Calculated properties

According to r2SCAN+rVV10, the reaction La* + 3 Cl* + 2 H(Me2amd)(g) → La vacancy + LaCl(Me2amd)2(g) + 2 HCl(g) (Me2amd = N,N'-dimethylacetamidinate) at a top La atom (originally bonded to 8 Cl) on LaCl3 (10-10) surface (1.96 nm² cell) (remark: this method missed its lab check on which materials etch) has a net reaction energy per atom removed of 5.69 eV. According to RPBE//r2SCAN+rVV10, the etch reaction MnCl2(s) + 2 iPrOH(g) → Mn(OiPr)2(g) + 2 HCl(g) of bulk MnCl2 (R-3m) (remark: only r2SCAN+rVV10 has a lab check's verdict) has a net reaction energy per atom removed of 2.57 eV. At the ωB97M-V//r2SCAN+rVV10 level, the etch reaction MgF2(s) + N2H4(g) → MgF2(N2H4)(g) of MgF2(s) (P42/mnm) (remark: only r2SCAN+rVV10 has a lab check's verdict) shows a net reaction energy per atom removed of 2.85 eV. According to RPBE//r2SCAN+rVV10, the reaction Cu* + Br* + Hacac(g) → Cu vacancy + Cu(acac)(g) + HBr(g) at a top Cu atom (originally bonded to 3 Br) on CuBr (110) surface (1.78 nm² cell) (remark: r2SCAN+rVV10 missed its lab check on which materials etch; the whole slab distorted, so it may not be the real surface) has a net reaction energy per atom removed of 2.10 eV. According to HSE06-D3(BJ)//r2SCAN+rVV10, the reaction Hf* + 4 F* + 3 HNMe2(g) → Hf vacancy + HfF(NMe2)3(g) + 3 HF(g) at a top Hf atom (originally bonded to 6 F) on HfF4(-111) (1.78 nm² cell) (remark: r2SCAN+rVV10 missed its lab check on which materials etch) has a net reaction energy per atom removed of 6.06 eV. At the RPBE//r2SCAN+rVV10 level, the reaction Ba* + 2 F* + NH3(g) → Ba vacancy + BaF2(NH3)(g) at a top Ba atom (originally bonded to 7 F) on BaF2 (111) surface (1.48 nm² cell) (remark: not checked against measurements) shows a net reaction energy per atom removed of 3.80 eV. At the rev-vdW-DF2//r2SCAN+rVV10 level, the etch reaction CoO(s) + 2 HCl(g) + 2 PMe3(g) → CoCl2(PMe3)2(g) + H2O(g) of CoO(s) (Fm-3m) (remark: only r2SCAN+rVV10 has a lab check's verdict; another spin state is close in energy) shows a net reaction energy per atom removed of -2.40 eV. At the HSE06-D3(BJ)//r2SCAN+rVV10 level, the reaction Al* + 3 F* + 2 H2O(g) → Al vacancy + AlF(OH)2(g) + 2 HF(g) at a top Al atom (originally bonded to 6 F) on α-AlF3(01-12) at the hexacoordinated surface site (1.92 nm² cell) (remark: r2SCAN+rVV10 missed its lab check on which materials etch) shows a net reaction energy per atom removed of 6.19 eV. At the r2SCAN+rVV10 level, the etch reaction 1/2 Ga2O3(s) + 3 HCl(g) + PEt3(g) → GaCl3(PEt3)(g) + 1.5 H2O(g) of Ga2O3(s) (C2/m) shows a net reaction energy per atom removed of -1.76 eV. At the ωB97M-V//r2SCAN+rVV10 level, the reaction Ag* + Cl* + pyridine(g) → Ag vacancy + AgCl(py)(g) (py = pyridine) at a top Ag atom (originally bonded to 4 Cl) on AgCl (100) surface (1.81 nm² cell) (remark: not checked against measurements; the whole slab distorted, so it may not be the real surface) shows a net reaction energy per atom removed of 1.81 eV. According to ωB97M-V//r2SCAN+rVV10, the etch reaction GaF3(s) + 3 CF3COOH(g) → Ga(CF3COO)3(g) + 3 HF(g) of GaF3(s) (R-3c) (remark: only r2SCAN+rVV10 has a lab check's verdict) has a net reaction energy per atom removed of 2.28 eV. At the RPBE//r2SCAN+rVV10 level, the reaction Fe* + 2 Cl* + pyridine(g) → Fe vacancy + FeCl2(py)(g) (py = pyridine) at a top Fe atom (originally bonded to 5 Cl) on FeCl2 (10-14) surface (1.50 nm² cell) (remark: not checked against measurements; includes a rearrangement of the surface; its electronic state is in doubt; the vacancy's form may be peculiar to r2SCAN+rVV10) shows a net reaction energy per atom removed of -0.79 eV. According to RPBE//r2SCAN+rVV10, the reaction Mg* + 2 F* + 2 SiCl4(g) → Mg vacancy + MgCl2(g) + 2 SiFCl3(g) at a top Mg atom (originally bonded to 3 O and 3 F) on fluorinated MgO(111), with 13.1 F per nm² (1.22 nm² cell) (remark: r2SCAN+rVV10 missed its lab check on which materials etch) has a net reaction energy per atom removed of 3.83 eV. According to rev-vdW-DF2//r2SCAN+rVV10, the etch reaction YF3(s) + CO(g) → YF3(CO)(g) of YF3(s) (Pnma) (remark: only r2SCAN+rVV10 has a lab check's verdict) has a net reaction energy per atom removed of 3.60 eV. At the ωB97M-V//r2SCAN+rVV10 level, the etch reaction NiF2(s) + 2 C2H6(g) → Ni(C2H5)2(g) + 2 HF(g) of NiF2(s) (P42/mnm) (remark: only r2SCAN+rVV10 has a lab check's verdict) shows a net reaction energy per atom removed of 5.79 eV. At the RPBE//r2SCAN+rVV10 level, the etch reaction CuI(s) + 2 PMe3(g) → CuI(PMe3)2(g) of CuI(s) (F-43m) (remark: only r2SCAN+rVV10 has a lab check's verdict) shows a net reaction energy per atom removed of -1.05 eV. According to ωB97M-V//r2SCAN+rVV10, the reaction In* + 3 F* + Hdmae(g) → In vacancy + InF2(dmae)(g) + HF(g) (dmae = 2-dimethylaminoethoxide) at a top In atom (originally bonded to 3 O and 3 F) on fluorinated bixbyite In2O3(111) with 3.4 F/nm² (1.78 nm² cell) (remark: r2SCAN+rVV10 missed its lab check on which materials etch) has a net reaction energy per atom removed of 5.79 eV. At the ωB97M-V//r2SCAN+rVV10 level, the reaction Cu* + Cl* + 2 NH3(g) → Cu vacancy + CuCl(NH3)2(g) at a top Cu atom (originally bonded to 3 Cl) on CuCl (110) surface (1.60 nm² cell) (remark: not checked against measurements; the whole slab distorted, so it may not be the real surface) shows a net reaction energy per atom removed of 0.69 eV. According to HSE06-D3(BJ)//r2SCAN+rVV10, the reaction Ti* + 4 F* + H(Me2amd)(g) → Ti vacancy + TiF3(Me2amd)(g) + HF(g) (Me2amd = N,N'-dimethylacetamidinate) at a top Ti atom (originally bonded to 4 O and 2 F) on fluorinated anatase TiO2(101), with 10.3 F per nm² (1.16 nm² cell) (remark: r2SCAN+rVV10 missed its lab check on which materials etch) has a net reaction energy per atom removed of 3.97 eV. At the HSE06-D3(BJ)//r2SCAN+rVV10 level, the etch reaction SnF4(s) + THF(g) → SnF4(THF)(g) of SnF4(s) (I4/mmm) (remark: only r2SCAN+rVV10 has a lab check's verdict) shows a net reaction energy per atom removed of 0.74 eV. At the rev-vdW-DF2//r2SCAN+rVV10 level, the etch reaction InF3(s) + NMe3(g) → InF3(NMe3)(g) of bulk InF3 (R-3c) (remark: only r2SCAN+rVV10 has a lab check's verdict) shows a net reaction energy per atom removed of 1.33 eV. At the HSE06-D3(BJ)//r2SCAN+rVV10 level, the reaction Y* + 3 F* + Ga(NMe2)3(g) → Y vacancy + YF2(NMe2)(g) + GaF(NMe2)2(g) at a top Y atom (originally bonded to 3 O and 3 F) on fluorinated bixbyite Y2O3(111) with 3.1 F/nm² (1.94 nm² cell) (remark: r2SCAN+rVV10 missed its lab check on which materials etch) shows a net reaction energy per atom removed of 9.18 eV. According to HSE06-D3(BJ)//r2SCAN+rVV10, the reaction Ni* + 2 HCl(g) + PMe3(g) → Ni vacancy holding 2 H + NiCl2(PMe3)(g) at a top Ni atom (originally bonded to 5 O) on bare NiO(100) (1.38 nm² cell) (remark: not checked against measurements; a structure isn't fully relaxed; another spin state is close in energy) has a net reaction energy per atom removed of -0.68 eV. At the ωB97M-V//r2SCAN+rVV10 level, the etch reaction ZrF4(s) + 4 iPrOH(g) → Zr(OiPr)4(g) + 4 HF(g) of bulk ZrF4 (C2/c) (remark: only r2SCAN+rVV10 has a lab check's verdict) shows a net reaction energy per atom removed of 4.33 eV.